amorphous InGaZnO$_{4}$ (a-InGaZnO$_{4}$), O atom (neighbours Ga at 1.83 Å (which has 3 O), Zn at 1.91 Å (4 O), Zn at 1.97 Å (4 O); 3.16 Å from the defect) at an O vacancy holding one H (charge 0; as H on metal; the missing O was bonded to 1 Ga and 2 Zn; nearest metals Ga at 1.9 Å, Zn at 1.9 Å, Zn at 2.2 Å, Zn at 3.4 Å and Ga at 3.8 Å) by HSE06 on r2SCAN geometries (remark: a learned potential made the glass; it may ionize in a larger cell; this form is never the stable one in HSE06) → s-projected atomic spin population (PAW sphere) 0.010 electrons, p contribution to the atom's net spin in its projector augmented-wave (PAW) sphere 0.045 electrons